First-principles data

WC gives V substituting for Ti in MoSi2-type Ti2Pd (I4/mmm) (25% V) a density of electronic states g(E) within roughly 0.4 eV on either side of the Fermi level of 1.050 states/eV per atom. hybrid DFT (HSE06) gives ZrTi4NbN6 (P3m1) a density of electronic states g(E) within roughly 0.4 eV on either side of the Fermi level of 0.329 states/eV per atom.